Simulation summary

Q: What does PBEsol ΔSCF on r2SCAN+rVV10 geometries give for an S atom (bonded to H and C, and to Al of the surface) of intact adsorbed EtSH on amorphous Al2O3 with a surface OH density of 7.2 nm⁻² (areal coverage of 0.90 per square nanometer) (remark: its lab check passed, but had no case like this; one small patch, and a learned potential made the glass; the surface is metastable, as it has a lower form)?
A: The core-level S 2p3/2 binding energy (from the vacuum level of the adsorbate-free surface, calibrated to one measured line) is 169.36 eV.

Q: What does PBEsol ΔSCF on r2SCAN+rVV10 geometries give for an S atom (in CH3S; bonded to C, and to 3 Mo of the surface) of reacted MeSH (split into CH3S (on Mo) and H (on Mo)) on O-covered Mo(110) (0.50 ML, threefold sites, 2×1) (areal coverage of 0.89 per square nanometer) (remark: its lab check passed, but had no case like this; other products may be lower)?
A: The core-level S 2p3/2 binding energy (from the Fermi level, calibrated to one measured line) is 162.45 eV.

Q: What does RPBE ΔSCF on r2SCAN+rVV10 geometries give for an S atom (in CH3S; bonded to C, and to 3 Co of the surface) of reacted MeSH (split into CH3S (on Co) and H (on Co)) on bare Co(0001) (coverage 1.19 per nm²) (remark: its lab check passed, but had no case like this; other products may be lower)?
A: The core-level S 2p3/2 binding energy (from the Fermi level, calibrated to one measured line) is 162.34 eV.

Task: estimate the PBEsol ΔSCF on r2SCAN+rVV10 geometries result for an S atom (bonded to 2 O, and to O of the surface) of intact adsorbed SO2 on Ir(111) surface with a 1/4 ML (2×2) oxygen overlayer in fcc hollow sites (areal coverage of 0.98 per square nanometer) (remark: a bond of the surface opens).
Answer: core-level S 2p3/2 binding energy (from the Fermi level, calibrated to one measured line) 165.46 eV

Q: What does PBEsol ΔSCF on r2SCAN+rVV10 geometries give for an S atom (bonded to 2 Si of the surface) of adsorbed atomic S on H/Si(100)-(2×1) (1 ML, one H per dimer atom) (areal coverage of 0.85 per square nanometer) (remark: its lab check passed, but had no case like this; a bond of the surface opens)?
A: The core-level S 2p3/2 binding energy (from the vacuum level of the adsorbate-free surface, calibrated to one measured line) is 166.60 eV.

Q: What does HSE06 ΔSCF on r2SCAN+rVV10 geometries give for an S atom (bonded to H and C, and to Zr of the surface; donating an H bond to O) of intact adsorbed EtSH on clean (-111) face of ZrO2 in the monoclinic phase (areal coverage of 0.75 per square nanometer) (remark: its lab check passed, but had no case like this)?
A: The core-level S 2p3/2 binding energy (from the vacuum level of the adsorbate-free surface, calibrated to one measured line) is 168.37 eV.

Q: What does PBEsol ΔSCF on r2SCAN+rVV10 geometries give for an S atom (in C4H9S; bonded to C, and to 3 Rh of the surface) of reacted BuSH (split into C4H9S (on Rh) and H (on Rh)) on bare Rh(111) (coverage 1.01 per nm²) (remark: its lab check passed, but had no case like this; other products may be lower)?
A: The core-level S 2p3/2 binding energy (from the Fermi level, calibrated to one measured line) is 162.96 eV.

Task: estimate the HSE06 ΔSCF on r2SCAN+rVV10 geometries result for a surface S atom (bonded to 2 H and Zn; donating 2 H bonds to S; 0.1 Å below the surface's top heavy atom; one of 4 alike) of zinc-blende ZnS(110), with one H2S for each top Zn, a third of them split into SH and H (remark: its lab check passed, but had no case like this; the surface is metastable, as it has a lower form).
Answer: core-level S 2p3/2 binding energy (from the vacuum level, calibrated to one measured line) 168.55 eV and core-level S 2p3/2 binding-energy shift (relative to the substrate's own line) 2.19 eV

Q: What does RPBE ΔSCF on r2SCAN+rVV10 geometries give for an S atom (bonded to H and C, and to Cu of the surface) of intact adsorbed BuSH on bare Cu(111) (coverage 1.14 per nm²) (remark: its lab check passed, but had no case like this)?
A: The core-level S 2p3/2 binding energy (from the Fermi level, calibrated to one measured line) is 163.62 eV.

Q: What does RPBE ΔSCF on r2SCAN+rVV10 geometries give for an S atom (in CH3S; bonded to C, and to 2 Si of the surface) of reacted MeSH (split into CH3S (on Si) and H (on Si)) on bare NiSi(010), in the setting Pnma, whose b is the shortest axis (coverage 0.89 per nm²) (remark: its lab check passed, but had no case like this; the thin slab distorts; the surface is metastable, as it has a lower form; other products may be lower)?
A: The core-level S 2p3/2 binding energy (from the Fermi level, calibrated to one measured line) is 162.86 eV.

Q: What does RPBE ΔSCF on r2SCAN+rVV10 geometries give for an S atom (bonded to 2 Ru and Al of the surface) of adsorbed atomic S on bare RuAl(110) surface (areal coverage of 1.00 per square nanometer) (remark: its lab check passed, but had no case like this)?
A: The core-level S 2p3/2 binding energy (from the Fermi level, calibrated to one measured line) is 161.39 eV.

Q: What does HSE06 ΔSCF on r2SCAN+rVV10 geometries give for an S atom (in a molecule with no bond to the surface; bonded to 3 O and C) of intact adsorbed MeSO3H on amorphous SiO2 with a surface OH density of 4.1 nm⁻² (areal coverage of 0.69 per square nanometer) (remark: its lab check passed, but had no case like this; one small patch, and a learned potential made the glass; the surface is metastable, as it has a lower form)?
A: The core-level S 2p3/2 binding energy (from the vacuum level of the adsorbate-free surface, calibrated to one measured line) is 174.50 eV.

Q: What does PBEsol ΔSCF on r2SCAN+rVV10 geometries give for an S atom (bonded to H and C, and to Ti of the surface) of intact adsorbed EtSH on anatase TiO2(001) hydroxylated to 4.7 terminal OH groups/nm² (areal coverage of 0.78 per square nanometer) (remark: its lab check passed, but had no case like this; the real surface's full reconstruction is left out)?
A: The core-level S 2p3/2 binding energy (from the vacuum level of the adsorbate-free surface, calibrated to one measured line) is 168.93 eV.

Q: What does PBEsol ΔSCF on r2SCAN+rVV10 geometries give for an S atom (bonded to H and C, and to Ti of the surface) of intact adsorbed BuSH on clean (001)-oriented C54 TiSi2 surface (areal coverage of 0.64 per square nanometer) (remark: its lab check passed, but had no case like this; the thin slab distorts; the surface is metastable, as it has a lower form)?
A: The core-level S 2p3/2 binding energy (from the Fermi level, calibrated to one measured line) is 163.90 eV.

Q: What does PBEsol ΔSCF on r2SCAN+rVV10 geometries give for an S atom (in CH3O3S; bonded to 3 O and C) of reacted MeSO3H (split into CH3O3S (on Hf) and H (on O)) on hydroxylated monoclinic HfO2(-111), with 2.3 terminal OH and 2.3 bridging OH per nm² (coverage 0.76 per nm²) (remark: its lab check passed, but had no case like this; other products may be lower)?
A: The core-level S 2p3/2 binding energy (from the vacuum level of the adsorbate-free surface, calibrated to one measured line) is 173.04 eV.

Task: estimate the RPBE ΔSCF on r2SCAN+rVV10 geometries result for an S atom (in OS; bonded to O, and to Co and Si of the surface) of reacted SOCl2 (split into OS (on Co and Si) and 2 × Cl (on Co and Si)) on uncovered (111) face of CoSi2 with a terminal silicon–cobalt–silicon trilayer (areal coverage of 0.91 per square nanometer) (remark: its lab check passed, but had no case like this; other products may be lower).
Answer: core-level S 2p3/2 binding energy (from the Fermi level, calibrated to one measured line) 163.01 eV